Crystal; System; Theory; Remark; Initial-state O 1s binding-energy shift (relative to its element's mean in the defect-free film) [eV]; Initial-state O 1s binding-energy shift (relative to the same atom without the defect) [eV]
amorphous phase of InGaZnO4 (3 K/ps quench); "O atom (bonded to 2 In, 1 Ga and 1 Zn; 3.23 Å from the defect) at an O vacancy (charge 0; the missing O was bonded to 1 Ga and 2 Zn; nearest metals Zn at 1.5 Å, Ga at 1.7 Å, Zn at 1.9 Å, Zn at 3.2 Å and Zn at 3.5 Å)"; DFT (r2SCAN); "not checked against measurements; a learned potential made the glass; with the core hole its sign may differ"; -0.23; -0.09